| Formula | System | Method | Interatomic distance in the H–Si bond to the surface before momentum transfer [Å] | Bader charge on the kicked H atom before the kick [e] |
|---|---|---|---|---|
| Si(100)-(2×1), with one H on each dimer atom, then modified (added HCl: 0.8 per nm²) | recoil ejection of H from the surface, kick along the outward normal to the H atom, which has 1 H-Si bond to the surface and lies 0.49 Å below the highest atom, 1.18 nm² cell at 0 K | DFT (r2SCAN) | 1.49 | -0.61 |